Computed values

cesium auride in Pm-3m, No. 221, carriers: holes by full matrix elements in PBEsol, on HSE06's bands -> mobility of holes computed using the full matrix elements 290 cm² V⁻¹ s⁻¹
hafnium tritelluride in P21/m, No. 11 by r²SCAN, for the best-conducting or the mean polarisation -> lowest plasmon excitation energy (polarization-averaged or polarized along the best-conducting direction) 18.07 eV